Relaxed structures from a DFT study of interstitial Pt in ScAl7N8 (Cm)

They can include metastable forms and reference structures, such as a clean host or a free molecule. Learned potentials proposed many of the starting structures, and made any amorphous part.

A periodic cell (Al28N32PtSc4, charge +1, atomic moments summing to 0.8 μB), relaxed in r2SCAN with forces of up to 0.19 eV/Å left:
65
Lattice="-5.0116 6.3218 5.4805 5.0116 6.3218 -5.4805 -5.0257 6.3218 -5.484" pbc="T T T"
Al 0.036 11.04 -8.245
N -0.624 9.527 -7.38
Al -2.584 12.66 -7.406
N -0.662 12.663 -7.379
Al -2.504 9.507 -7.322
Sc -4.982 6.33 -5.485
N 1.984 6.331 -5.465
Al -4.978 9.441 -5.497
N -3.077 9.445 -5.52
N 2.131 9.527 -5.484
Sc 0.04 9.602 -5.458
N -2.919 12.639 -5.475
N -3.073 15.835 -5.54
Al -4.973 15.867 -5.487
Al -1.008 12.624 -5.261
Al -2.421 7.911 -4.666
N -0.549 7.846 -4.557
Al 2.554 7.917 -4.581
N -5.615 7.991 -4.523
Al -2.717 14.341 -4.453
N -5.6 17.325 -4.508
N -5.397 10.905 -4.441
Al -2.723 10.941 -4.444
N -0.843 11.06 -4.369
N -5.385 14.406 -4.436
N -3.023 4.666 -2.875
Al 0.088 4.701 -2.805
N 1.96 4.739 -2.763
N -3.036 7.938 -2.84
Al 0.074 7.939 -2.797
N 1.947 7.926 -2.778
Al -5.013 7.97 -2.786
Al 0.016 11.079 -2.729
Al -4.971 11.045 -2.643
N -3.105 11.034 -2.613
N -3.101 14.248 -2.617
Al -4.963 14.268 -2.639
Al -2.261 6.274 -2.327
N -0.475 6.318 -2.038
Al -7.526 9.479 -1.858
N -5.65 9.475 -1.912
N -0.599 12.642 -1.924
Al -7.457 12.651 -1.872
Al -2.401 3.175 -1.831
N -0.503 3.178 -1.833
Al -2.398 9.472 -1.81
N -0.503 9.469 -1.829
Al -2.486 12.644 -1.815
N -5.557 12.655 -1.836
Pt -3.927 6.547 -0.729
Sc -0.116 6.331 0.012
Sc -4.956 9.336 0.004
N -2.859 9.474 0.017
N -7.919 12.638 -0.042
Al -4.965 12.64 -0.002
N -2.341 6.348 0.3
Al -7.421 11.032 0.804
N -5.543 11.103 0.913
Al -2.445 11.076 0.915
Al -2.268 4.633 1.02
N -5.852 7.884 1.113
Al -2.257 8.04 1.054
N -3.068 4.744 2.728
Al -4.995 7.888 2.755
N -3.066 7.924 2.752

A periodic cell (Al28N32PtSc4), relaxed in r2SCAN with forces of up to 0.24 eV/Å left:
65
Lattice="-5.0116 6.3218 5.4805 5.0116 6.3218 -5.4805 -5.0257 6.3218 -5.484" pbc="T T T"
Al 0.042 11.079 -8.299
Al -2.299 9.473 -7.551
N -0.464 9.463 -7.562
Al 2.4 9.455 -7.401
Al -2.443 12.598 -7.296
N -0.542 12.598 -7.296
Al -2.531 15.78 -7.275
Pt -4.166 9.346 -6.143
N -2.901 6.336 -5.466
Sc -5.003 6.497 -5.47
Sc -0.155 9.452 -5.501
N 2.061 9.46 -5.453
Sc -5.007 12.444 -5.461
N -2.909 12.568 -5.466
Al -4.994 15.786 -5.473
N -2.304 9.454 -5.418
N -3.053 15.779 -5.444
N -5.57 14.231 -4.588
Al -2.488 14.176 -4.558
N -5.567 17.342 -4.588
Al -2.31 7.822 -4.495
Al -2.309 11.086 -4.497
N -0.391 7.718 -4.423
Al 2.207 7.734 -4.424
N -0.391 11.188 -4.427
N -5.963 7.856 -4.29
N -5.964 11.082 -4.294
N -3.102 4.743 -2.767
Al 0.019 4.731 -2.755
N 1.988 4.755 -2.819
N -3.102 7.883 -2.761
N -3.103 11.028 -2.767
Al -4.974 14.166 -2.817
N -3.107 14.169 -2.767
Al -5.036 7.886 -2.701
Al -5.036 11.036 -2.701
Al -0.001 7.84 -2.617
N 1.859 7.852 -2.577
Al -0.002 11.068 -2.619
N -0.734 3.13 -2.004
N -0.655 6.254 -1.894
N -5.647 9.462 -1.904
Al -2.477 9.457 -1.855
Al -2.536 12.623 -1.851
N -0.662 12.648 -1.901
Al -2.532 6.289 -1.85
N -0.582 9.455 -1.819
Al -7.45 12.641 -1.814
N -5.55 12.644 -1.816
Al -5.009 6.341 0.001
N -3.11 6.36 -0.043
Sc -5.006 9.456 0.025
N -2.933 9.462 -0.028
Al -5.009 12.568 0.004
N -3.108 12.561 -0.041
Al -1.09 3.152 0.382
Al -2.424 7.878 0.853
Al -2.423 11.045 0.856
Al -7.495 11.057 0.923
N -5.629 7.788 0.971
N -5.624 11.12 0.976
Al -2.812 4.866 1.055
N -3.013 7.843 2.658
Al -4.996 7.85 2.721
N -3.152 4.744 2.901

A periodic cell (Al28N32PtSc4, charge -3, atomic moments summing to 0.5 μB), relaxed in r2SCAN with forces of up to 0.37 eV/Å left:
65
Lattice="-5.0116 6.3218 5.4805 5.0116 6.3218 -5.4805 -5.0257 6.3218 -5.484" pbc="T T T"
Al 0.02 11.097 -8.353
N -0.504 9.489 -7.66
Al -2.352 9.44 -7.519
Al -2.451 12.62 -7.282
N -0.549 12.586 -7.317
Pt -4.215 9.716 -6.02
N -2.178 9.397 -5.561
Sc -0.11 9.466 -5.589
N -2.923 6.381 -5.453
Al 0.055 6.362 -5.503
N 2.093 9.488 -5.499
Sc -5.016 12.287 -5.471
N -2.889 12.633 -5.467
Al 0.012 12.592 -5.527
Al -4.98 15.804 -5.457
N -3.026 15.811 -5.396
Al -2.417 11.028 -4.596
N -5.565 14.227 -4.632
N -5.564 17.394 -4.642
Al -2.286 7.867 -4.529
Al -2.42 14.183 -4.513
N -0.335 7.81 -4.409
Al 2.2 7.788 -4.404
N -0.379 11.133 -4.44
N -5.999 7.895 -4.173
N -6.085 11.156 -4.091
Al -4.991 14.195 -2.867
N -3.135 4.796 -2.76
N 2.002 4.786 -2.831
N -3.104 7.925 -2.769
N -3.113 11.037 -2.759
N -3.136 14.174 -2.755
Al 0.016 4.761 -2.744
Al -5.045 7.925 -2.62
Al -0.009 7.886 -2.593
Al -5.052 11.054 -2.6
Al -0.054 11.074 -2.614
N 1.847 7.895 -2.545
Al -2.458 3.165 -2.022
Al -2.534 6.317 -1.86
N -0.678 6.315 -1.911
Al -2.537 12.645 -1.871
N -0.69 12.656 -1.922
N -5.63 9.483 -1.757
Al -2.518 9.483 -1.814
N -0.62 9.476 -1.787
Al -7.46 12.66 -1.799
N -5.551 12.717 -1.793
Al -7.528 9.486 -1.739
N -3.105 6.347 -0.063
Sc 0.005 0.343 -0.015
N -2.982 9.48 0.008
N -3.07 12.619 -0.047
Sc -5.099 9.481 0.301
Al -1.099 3.22 0.513
Al -2.416 7.874 0.84
N -5.586 7.626 0.918
Al -2.415 11.072 0.852
N -5.606 11.342 0.924
Al -7.451 11.116 0.958
Al -2.875 4.883 1.099
N -2.998 7.824 2.633
N -5.857 9.472 2.605
Al -4.97 7.874 2.727
N -3.215 4.747 2.968

A periodic cell (Al28N32PtSc4, charge +4), relaxed in r2SCAN with forces of up to 0.19 eV/Å left:
65
Lattice="-5.0116 6.3218 5.4805 5.0116 6.3218 -5.4805 -5.0257 6.3218 -5.484" pbc="T T T"
Al 0.007 11.036 -8.211
N -0.626 9.482 -7.372
Al -2.507 9.48 -7.292
Al -2.437 12.622 -7.278
N -0.505 12.622 -7.266
Al -2.505 15.763 -7.291
N -3.161 9.359 -5.515
N 2.084 9.457 -5.472
N -3.159 15.882 -5.515
Al -0.061 6.299 -5.373
Sc -0.041 9.525 -5.438
N -3.13 12.62 -5.449
N 1.875 6.299 -5.324
Al -3.365 10.904 -4.609
Al -3.366 14.336 -4.609
N -0.62 7.838 -4.502
N -5.673 7.909 -4.474
Al -2.499 7.866 -4.543
Al 2.495 7.883 -4.465
N -5.408 10.883 -4.49
N -0.434 11.271 -4.458
N -5.405 14.359 -4.488
N -5.673 17.334 -4.473
Pt -1.779 12.621 -3.757
Al 0.033 4.718 -2.756
Al 0.033 7.879 -2.756
N -3.107 4.688 -2.742
N 1.929 4.729 -2.664
Al -5.004 7.884 -2.732
N -3.106 7.909 -2.74
N 1.929 7.872 -2.664
Al 0.165 10.996 -2.699
N -3.112 11.081 -2.713
N -3.114 14.158 -2.713
Al -5.091 11.024 -2.624
Al -5.091 14.219 -2.62
N -0.63 6.299 -2.05
Al -2.494 6.298 -1.965
N -0.685 12.62 -2.004
N -0.552 3.114 -1.861
N -5.636 9.439 -1.893
N -0.55 9.482 -1.859
Al -2.449 3.155 -1.84
Al -2.448 9.441 -1.839
Al -7.44 12.62 -1.787
N -5.54 12.621 -1.772
Al -2.732 12.62 -1.588
Al -4.711 6.296 -0.079
Sc -0.345 6.299 -0.108
Al -0.095 2.987 -0.04
N -2.754 6.3 -0.004
Sc -5.055 9.395 0.043
N -2.929 9.463 0.009
Al -0.094 9.612 -0.038
N -7.993 12.622 0.003
Sc -0.025 12.621 -0.007
Al -7.51 11.055 0.936
Al -2.382 4.644 0.966
N -5.444 7.646 1.022
Al -2.383 7.954 0.967
Al -2.517 11.036 1.015
N -5.631 11.082 0.978
N -2.973 4.725 2.761
Al -4.846 7.924 2.78
N -2.973 7.872 2.762

A periodic cell (Al56N64PtSc8, charge +4), relaxed in r2SCAN with forces of up to 0.11 eV/Å left:
129
Lattice="-10.0372 -6.3218 -0.0035 10.0372 -6.3218 0.0035 0.0141 -6.3218 10.9645" pbc="T T T"
N -2.903 -9.483 0.003
Al 0.084 -9.483 0.012
N 2.181 -9.483 0.017
N -7.97 -6.349 0.004
Sc -0.049 -6.251 0.023
N 2.068 -6.295 0.007
N -3.124 -3.161 0.031
Sc -0.05 -0.072 0.024
Al 6.737 -7.763 0.849
Al -3.296 -4.882 0.845
Al 2.566 -11.141 0.941
Al -2.418 -11.02 0.943
Al -7.454 -7.915 0.948
Al -2.418 -7.946 0.943
Al 2.566 -7.825 0.941
N -0.508 -10.986 0.973
N -0.508 -7.979 0.973
N -5.598 -7.854 1.005
N 4.63 -7.732 0.959
N -5.41 -4.912 0.955
N 4.44 -4.79 1.008
Al 2.583 -4.729 0.952
N -0.519 -4.529 1.048
N -0.518 -1.794 1.048
Pt -1.802 -3.161 1.822
N -3.032 -11.085 2.745
Al 0.096 -11.035 2.743
N -3.032 -7.88 2.746
Al 0.096 -7.931 2.743
Al -4.946 -11.055 2.752
N 2.052 -11.05 2.757
Al 4.918 -11.144 2.791
Al -9.858 -7.855 2.794
N -8.014 -7.914 2.766
Al -4.946 -7.909 2.752
N 2.053 -7.915 2.757
N 6.912 -7.904 2.754
Al 4.917 -7.821 2.792
Al 0.178 -4.789 2.797
N -3.124 -4.74 2.75
N 2.023 -4.73 2.769
N -0.578 -3.161 3.437
N -0.562 -9.483 3.537
Al -2.463 -9.483 3.643
N -5.619 -6.362 3.571
N 4.418 -6.281 3.574
Al 2.545 -12.664 3.684
Al -2.376 -12.614 3.668
N -0.469 -12.634 3.654
Al -7.393 -9.483 3.678
N -5.491 -9.482 3.669
Al 2.6 -9.483 3.691
N 4.646 -9.483 3.705
Al -2.375 -6.352 3.668
N -0.469 -6.332 3.654
Al 2.544 -6.301 3.684
Al 6.795 -9.483 3.836
Sc 9.992 -9.482 5.434
N -2.919 -12.652 5.468
Sc -4.99 -12.63 5.504
Al 0.049 -12.649 5.531
N 1.987 -12.648 5.5
N -8 -9.483 5.462
Al -4.947 -9.483 5.507
N -2.993 -9.483 5.493
Sc 0.016 -9.482 5.497
N 2.111 -9.482 5.485
Sc -4.991 -6.335 5.504
N -2.919 -6.314 5.468
Al 0.049 -6.316 5.531
N 1.987 -6.317 5.5
N 6.909 -9.483 5.627
Al 4.946 -9.482 5.692
Al 2.552 -14.246 6.413
Al -2.443 -11.074 6.426
Al 2.532 -11.073 6.446
Al -7.486 -11.041 6.41
N -5.597 -10.964 6.447
N -5.597 -8.001 6.446
Al -2.443 -7.892 6.426
Al 2.532 -7.891 6.447
Al -2.455 -14.198 6.453
N -0.579 -14.154 6.463
N -0.566 -11.16 6.475
Al 7.582 -11.089 6.457
N 4.404 -11.013 6.505
N 4.404 -7.952 6.505
N -0.566 -7.805 6.476
N -0.579 -4.811 6.463
Al -4.971 -14.239 8.231
N -3.066 -14.24 8.241
Al 0.039 -14.208 8.229
N 1.936 -14.2 8.222
Al -9.999 -11.08 8.226
N -8.101 -11.088 8.219
Al -4.982 -11.059 8.193
N -3.075 -11.053 8.247
Al 0.03 -11.083 8.233
N 1.926 -11.065 8.246
Al 5.066 -11.048 8.234
N 6.972 -11.048 8.245
Al -4.982 -7.907 8.193
N -3.075 -7.914 8.247
Al 0.03 -7.882 8.233
N 1.926 -7.901 8.246
N -5.653 -9.483 8.935
Al 2.491 -15.805 9.032
N 4.431 -9.483 9.024
Al -2.403 -15.805 9.141
Al -7.486 -12.653 9.112
Al -2.494 -12.658 9.096
N -5.572 -12.647 9.106
N -0.612 -12.647 9.055
Al 2.552 -12.635 9.115
N 4.466 -12.64 9.11
Al 7.543 -12.631 9.1
Al -2.442 -9.483 9.127
Al 2.558 -9.483 9.092
N -0.612 -6.319 9.055
N -0.474 -15.805 9.154
N -0.536 -9.483 9.16
Sc -4.964 -15.805 10.948
Sc 4.693 -15.805 10.87
Al -5.058 -12.802 10.889
N -3.088 -12.758 10.918
Al 4.98 -12.485 10.892
N 6.949 -12.53 10.923
Al 0.204 -9.483 10.891
N 2.07 -9.483 10.952

A periodic cell (Al56N64PtSc8, charge +4), relaxed in r2SCAN with forces of up to 0.12 eV/Å left:
129
Lattice="-10.0372 -6.3218 -0.0035 10.0372 -6.3218 0.0035 0.0141 -6.3218 10.9645" pbc="T T T"
Sc -4.996 -9.478 0.015
Al 0.053 -9.486 0.047
N 1.99 -9.486 0.017
Al -4.948 -6.322 0.025
N -2.995 -6.322 0.01
Sc -0.015 -6.321 0.011
N 2.063 -6.322 0.008
Sc -4.997 -3.166 0.014
Al 0.053 -3.157 0.047
N 1.99 -3.157 0.018
Al 4.977 -6.322 0.115
N 6.938 -6.322 0.156
Al 2.563 -11.076 0.935
Al -7.474 -7.889 0.932
Al -2.45 -7.918 0.941
Al -2.45 -4.725 0.941
Al -2.449 -11.032 0.986
N -0.568 -10.998 0.979
N -0.574 -8.008 0.992
Al 2.536 -7.898 0.954
Al 7.588 -7.933 0.989
N -5.59 -7.806 0.964
N 4.413 -7.831 0.999
N -5.59 -4.837 0.964
N 4.414 -4.813 0.998
Al 2.536 -4.746 0.954
N -0.575 -4.635 0.992
N -0.568 -1.645 0.979
Al 0.043 -11.046 2.75
N 1.94 -11.038 2.742
Al -9.995 -7.919 2.747
N -8.097 -7.928 2.738
Al -4.979 -7.899 2.712
Al 0.033 -7.924 2.743
Al 5.068 -7.879 2.733
Al 5.068 -4.765 2.733
Al -4.978 -4.745 2.712
Al 0.032 -4.72 2.743
N -3.063 -11.078 2.764
N -3.074 -7.894 2.76
N 1.93 -7.905 2.759
N 6.975 -7.888 2.768
N -3.074 -4.75 2.76
N 1.93 -4.739 2.759
N -5.65 -6.322 3.453
N 4.439 -6.322 3.534
Al 2.493 -12.644 3.55
Al -7.48 -9.495 3.628
N -5.569 -9.491 3.617
Al -2.498 -9.494 3.619
N -0.614 -9.486 3.567
Al 2.558 -9.471 3.631
N 4.469 -9.475 3.622
Al 7.539 -9.472 3.623
Al -2.44 -6.322 3.633
Al 2.571 -6.322 3.596
N -0.614 -3.158 3.567
Al -2.407 -12.644 3.664
N -0.473 -12.643 3.672
N -0.531 -6.322 3.668
Sc 4.664 -12.644 5.393
Al -5.07 -9.643 5.406
N -3.097 -9.592 5.439
N 6.941 -9.375 5.444
Al 4.967 -9.322 5.411
Al 0.236 -6.322 5.384
Sc -4.982 -12.644 5.465
N -2.906 -12.644 5.484
Al 0.093 -12.644 5.498
N 2.206 -12.644 5.506
N -7.946 -9.507 5.488
N 2.092 -9.459 5.491
Sc -0.026 -9.424 5.495
N -3.114 -6.322 5.487
N 2.094 -6.322 5.46
Sc -0.027 -3.221 5.495
Al 6.698 -10.923 6.338
Al -3.34 -8.044 6.334
Al 2.582 -14.304 6.442
Al -2.416 -14.183 6.42
N -0.51 -14.147 6.449
Al -7.447 -11.077 6.436
Al -2.416 -11.105 6.42
N -0.51 -11.14 6.449
Al 2.582 -10.983 6.442
Al 2.59 -7.889 6.439
N -5.594 -11.014 6.491
N 4.657 -10.896 6.463
N -5.38 -8.07 6.459
N 4.444 -7.952 6.495
N -0.457 -7.686 6.507
N -0.459 -4.958 6.506
Pt -1.787 -6.322 7.2
Al -4.938 -14.229 8.234
N -3.028 -14.25 8.224
Al 0.088 -14.197 8.22
N 2.021 -14.221 8.236
Al -4.938 -11.058 8.233
Al 0.089 -11.09 8.22
N 2.022 -11.066 8.236
N 6.952 -11.103 8.242
N -3.028 -11.037 8.224
N -3.084 -7.863 8.238
Al 4.966 -14.24 8.321
N -8.025 -11.085 8.26
Al -9.872 -11.01 8.27
Al 4.965 -11.047 8.321
Al 0.166 -7.956 8.273
N 2.012 -7.881 8.263
N -0.702 -6.322 8.944
N -0.569 -12.644 9.012
N -5.603 -9.499 9.041
N 4.434 -9.466 9.045
Al -2.372 -15.773 9.145
N -0.47 -15.801 9.137
N -5.478 -12.643 9.148
Al -2.464 -12.644 9.12
Al -2.372 -9.514 9.144
N -0.47 -9.486 9.137
Al 2.555 -15.815 9.161
Al -7.373 -12.643 9.163
Al 2.573 -12.644 9.171
N 4.51 -12.644 9.184
Al 2.555 -9.473 9.161
Al 7.334 -12.643 9.379
N -2.907 -15.822 10.947
N -2.907 -9.465 10.947
Sc 0.015 -6.322 10.934
N -7.966 -12.644 10.952

A periodic cell (Al28N32PtSc4, charge +1, atomic moments summing to 0.8 μB), relaxed in r2SCAN with forces of up to 0.28 eV/Å left:
65
Lattice="-5.0116 6.3218 5.4805 5.0116 6.3218 -5.4805 -5.0257 6.3218 -5.484" pbc="T T T"
Al -0.023 11.024 -8.226
Al -2.688 12.613 -7.5
N -0.684 9.465 -7.41
N -0.748 12.595 -7.403
Al -2.558 9.469 -7.333
Al -2.528 15.769 -7.325
Al -1.106 12.545 -5.568
N 1.939 6.31 -5.46
Al -5.011 9.389 -5.469
N -3.105 9.379 -5.511
Sc -0.023 9.512 -5.479
N 2.069 9.493 -5.473
N -2.985 12.585 -5.543
N -3.072 15.818 -5.501
Al -4.968 15.856 -5.514
Sc -5.024 18.937 -5.472
Al -2.483 7.837 -4.566
N -0.611 7.801 -4.555
Al 2.521 7.9 -4.569
N -5.646 7.946 -4.494
Al -2.749 10.921 -4.476
N -0.847 11.063 -4.467
Al -2.778 14.258 -4.48
N -5.355 14.356 -4.473
N -5.624 17.278 -4.505
N -5.432 10.857 -4.436
Al 0.005 4.686 -2.806
N 1.883 4.669 -2.798
Al 0.012 7.902 -2.806
N 1.89 7.915 -2.783
Al -0.01 11.072 -2.774
N -3.105 4.72 -2.737
Al -5.032 7.862 -2.731
N -3.096 7.862 -2.733
Al -4.987 14.218 -2.654
Al -4.997 10.984 -2.649
N -3.124 11.01 -2.648
N -3.12 14.224 -2.629
N -0.515 6.292 -2.062
Al -2.403 6.288 -1.92
N -5.66 9.411 -1.89
N -0.528 9.46 -1.858
N -0.652 12.601 -1.907
N -0.561 3.147 -1.82
Al -2.471 3.167 -1.808
Al -2.433 9.444 -1.838
Al -7.472 12.585 -1.841
N -5.574 12.608 -1.835
Al -2.532 12.609 -1.813
N -2.31 6.251 -0.019
Sc -0.143 6.255 -0.037
Sc -4.988 9.334 0.024
N -2.868 9.495 -0.026
N -7.969 12.602 -0.024
Al -5.017 12.601 0.015
Pt -4.074 6.762 0.74
Al -2.169 8.074 0.935
Al -7.484 11.042 0.911
N -5.607 11.067 0.923
Al -2.471 11.056 0.902
Al -2.295 4.628 0.975
N -5.902 7.781 1.077
N -3.073 4.707 2.723
N -3.079 7.849 2.703
Al -5.11 7.863 2.801

A periodic cell (Al28N32PtSc4, charge +2), relaxed in r2SCAN with forces of up to 0.28 eV/Å left:
65
Lattice="-5.0116 6.3218 5.4805 5.0116 6.3218 -5.4805 -5.0257 6.3218 -5.484" pbc="T T T"
Al 0.029 11.036 -8.2
N -0.608 9.495 -7.349
Al -2.466 12.622 -7.264
N -0.529 12.609 -7.268
Al -2.595 15.741 -7.274
Al -2.484 9.5 -7.239
N 2.054 9.435 -5.469
N -3.181 12.653 -5.475
N -3.283 15.902 -5.53
N -2.99 6.292 -5.447
Al -0.045 6.292 -5.387
N 1.901 6.286 -5.394
N -3.112 9.43 -5.436
Sc -0.063 9.551 -5.409
Al -3.492 14.366 -4.616
N -0.628 7.821 -4.513
N -5.653 7.919 -4.495
Al -2.508 7.859 -4.526
Al 2.504 7.867 -4.507
N -5.456 10.876 -4.456
N -0.506 11.332 -4.515
N -5.442 14.329 -4.462
Al -3.202 10.992 -4.443
N -5.638 17.388 -4.446
Pt -1.747 12.877 -3.882
Al 0.027 4.703 -2.758
Al 0.032 7.861 -2.772
Al 0.099 11.045 -2.752
N -3.089 4.656 -2.738
N 1.928 4.718 -2.67
N 1.913 7.845 -2.708
Al -5.042 7.865 -2.728
N -3.125 7.858 -2.715
N -3.15 14.172 -2.712
Al -5.154 10.942 -2.61
Al -5.159 14.198 -2.615
N -3.291 10.893 -2.547
N -0.693 12.661 -2.053
Al -2.475 6.254 -1.964
N -0.617 6.291 -2.049
N -5.756 9.368 -1.881
Al -2.436 9.403 -1.861
N -0.552 9.484 -1.931
Al -2.452 3.115 -1.827
N -0.536 3.111 -1.833
Al -7.446 12.596 -1.75
N -5.562 12.577 -1.76
Al -2.735 12.51 -1.725
Al -4.696 6.325 -0.093
Sc -0.391 6.282 -0.068
Sc -4.836 9.521 -0.07
Sc -0.028 12.632 -0.052
Al -0.027 3.036 -0.005
N -2.722 6.206 -0.041
N -2.666 9.5 0.007
Al -0.32 9.582 -0.027
N -4.701 7.837 0.935
Al -7.533 11.012 0.923
Al -2.394 4.611 0.969
Al -2.684 7.892 0.995
N -5.639 11.071 0.977
Al -2.461 11.08 1.026
N -3.024 4.73 2.756
Al -4.793 7.941 2.765
N -2.903 7.873 2.903

A periodic cell (Al28N32PtSc4, charge -4), relaxed in r2SCAN with forces of up to 0.46 eV/Å left:
65
Lattice="-5.0116 6.3218 5.4805 5.0116 6.3218 -5.4805 -5.0257 6.3218 -5.484" pbc="T T T"
Al 0.108 11.051 -8.333
N -0.42 9.457 -7.641
Al -2.266 9.458 -7.435
N -0.481 12.52 -7.253
Al -2.394 12.586 -7.236
Sc 0.04 9.458 -5.566
N -1.996 9.459 -5.515
N 2.279 9.457 -5.549
Al -4.896 15.779 -5.465
N -2.94 6.359 -5.441
N -2.945 12.554 -5.442
N -2.95 15.778 -5.339
Al -2.97 10.827 -4.752
Al -2.96 8.083 -4.749
N -5.479 14.231 -4.616
N -5.48 17.326 -4.615
Al -2.408 14.092 -4.538
Al 2.13 7.733 -4.392
N 0.198 7.797 -4.445
N 0.2 11.117 -4.445
N -6.064 7.759 -4.073
N -6.067 11.158 -4.073
Al -4.903 14.184 -2.852
N -3.038 4.759 -2.76
Al 0.127 4.808 -2.782
N 2.094 4.775 -2.84
N -3.142 7.931 -2.808
N -3.145 10.982 -2.808
N -3.037 14.156 -2.759
N -0.621 3.138 -2.698
Al -5.05 7.855 -2.572
Al 0.09 7.894 -2.631
Al 0.089 11.018 -2.632
Al -5.052 11.059 -2.571
N 1.931 7.878 -2.409
Al -2.336 3.135 -1.97
N -0.642 6.338 -2.012
N -0.646 12.569 -2.012
Al -2.481 6.348 -1.945
Al -2.482 9.458 -1.862
Al -2.483 12.565 -1.946
N -0.574 9.456 -1.812
Al -7.405 12.65 -1.757
N -5.492 12.716 -1.772
Al -7.46 9.457 -1.67
N -5.57 9.456 -1.742
Pt 0.547 3.121 -0.739
Sc -0.112 0.282 -0.056
Sc -0.114 5.99 -0.053
N -2.933 6.403 -0.119
N -2.933 12.513 -0.117
Al -4.847 6.26 -0.026
N -2.911 9.458 -0.015
Al -4.846 12.654 -0.026
Sc -5.003 9.455 0.279
Al -1.038 3.138 0.747
Al -2.319 7.888 0.845
Al -2.319 11.028 0.848
N -5.556 7.612 0.908
Al -7.42 11.141 0.942
N -5.556 11.3 0.904
Al -2.885 4.86 1.088
N -2.915 7.818 2.637
Al -4.886 7.785 2.706
N -3.081 4.713 3.073

A periodic cell (Al28N32PtSc4, charge -4, atomic moments summing to 1.1 μB), relaxed in r2SCAN with forces of up to 0.51 eV/Å left:
65
Lattice="-5.0116 6.3218 5.4805 5.0116 6.3218 -5.4805 -5.0257 6.3218 -5.484" pbc="T T T"
Al 0.098 11.035 -8.324
N -0.483 9.457 -7.631
Al -2.327 9.457 -7.347
N -0.485 12.507 -7.252
Al -2.401 12.584 -7.238
Sc 0.072 9.456 -5.571
N 2.253 9.457 -5.478
Al -4.902 15.779 -5.474
N -2.986 6.392 -5.441
N -2.987 12.522 -5.442
N -1.916 9.457 -5.345
N -2.965 15.779 -5.341
Al -2.95 8.109 -4.722
Al -2.951 10.804 -4.723
N -5.473 14.222 -4.622
N -5.473 17.335 -4.622
Al -2.44 14.087 -4.547
Al 2.139 7.738 -4.38
N 0.222 7.775 -4.441
N 0.223 11.137 -4.44
N -6.037 7.761 -4.061
N -6.036 11.151 -4.061
Al 0.127 4.841 -2.871
N 2.076 4.816 -2.862
N -3.15 7.927 -2.795
N -3.15 10.988 -2.795
Al -4.912 14.201 -2.843
N -3.034 4.737 -2.748
N -3.033 14.176 -2.748
Al -5.051 7.848 -2.552
Al 0.097 7.896 -2.638
Al 0.098 11.018 -2.637
Al -5.051 11.066 -2.552
N 1.94 7.883 -2.397
Al -2.476 6.338 -1.951
N -0.635 6.33 -2.031
Al -2.476 12.575 -1.951
N -0.635 12.583 -2.03
Al -2.265 3.135 -1.919
Al -2.481 9.458 -1.86
N -0.576 9.457 -1.815
Al -7.412 12.652 -1.757
N -5.496 12.729 -1.771
Al -7.454 9.457 -1.666
N -5.568 9.457 -1.736
Pt 0.5 3.134 -0.83
Sc -0.137 0.286 -0.058
Sc -0.138 5.983 -0.058
N -2.911 6.399 -0.127
N -2.911 12.514 -0.127
Al -4.829 6.249 -0.039
N -2.909 9.457 -0.01
Al -4.829 12.662 -0.039
Sc -5.005 9.456 0.272
Al -1.034 3.134 0.744
Al -2.314 7.885 0.848
Al -2.314 11.029 0.848
N -5.589 7.602 0.856
Al -7.452 11.148 0.934
N -5.59 11.31 0.857
Al -2.872 4.853 1.1
Al -4.885 7.75 2.609
N -2.936 7.776 2.618
N -5.583 9.456 2.718
N -3.071 4.709 3.084

A periodic cell (Al28N32PtSc4, charge -3, atomic moments summing to 0.5 μB), relaxed in r2SCAN with forces of up to 0.38 eV/Å left:
65
Lattice="-5.0116 6.3218 5.4805 5.0116 6.3218 -5.4805 -5.0257 6.3218 -5.484" pbc="T T T"
N -1.129 13.986 -9.565
Al 0.072 11.047 -8.353
N -0.456 9.439 -7.684
Al -2.321 9.462 -7.521
N -0.489 12.537 -7.28
Al -2.396 12.61 -7.322
Al -2.522 15.767 -7.248
Pt -4.235 9.278 -5.944
N -2.088 9.494 -5.641
Sc -0.076 9.459 -5.596
Sc -4.982 6.661 -5.484
N 2.13 9.433 -5.475
Sc -4.958 12.23 -5.493
N -2.841 12.581 -5.489
Al -4.955 15.763 -5.476
N -3.004 15.77 -5.418
N -5.504 14.165 -4.655
Al -2.452 7.944 -4.624
Al -2.36 11.007 -4.605
Al -2.431 14.147 -4.558
N -5.515 17.342 -4.642
Al 2.09 7.701 -4.399
N -0.324 7.76 -4.441
N -0.339 11.145 -4.425
N -6.061 11.11 -4.165
N 2.036 4.776 -2.855
Al -4.938 14.16 -2.88
N -3.07 4.728 -2.772
Al 0.091 4.758 -2.829
N -3.06 7.872 -2.756
N -3.07 11.011 -2.781
N -3.066 14.165 -2.772
Al -5.006 7.846 -2.666
Al -5.008 11.02 -2.681
Al -0.037 7.842 -2.611
Al -0.013 11.058 -2.611
N 1.801 7.864 -2.511
N -0.631 3.166 -2.411
Al -2.413 3.126 -1.947
N -0.641 6.233 -1.919
Al -2.502 6.268 -1.868
N -5.614 9.438 -1.858
Al -2.507 12.615 -1.87
N -0.652 12.643 -1.919
Al -2.469 9.448 -1.849
N -0.59 9.452 -1.807
Al -7.426 12.625 -1.834
N -5.519 12.659 -1.844
N -3.087 6.333 -0.064
N -3.118 12.542 -0.081
Al -4.984 6.289 -0.005
N -2.905 9.445 -0.021
N -7.849 12.635 -0.005
Al -5.015 12.613 -0.043
Sc -4.984 9.444 0.109
Al -1.083 3.051 0.683
Al -2.356 7.837 0.831
Al -2.361 11.06 0.833
N -5.577 7.716 0.944
Al -7.451 11.073 0.92
N -5.588 11.186 0.903
Al -2.845 4.84 1.062
N -2.958 7.812 2.615
Al -4.915 7.851 2.727
N -3.174 4.715 2.937
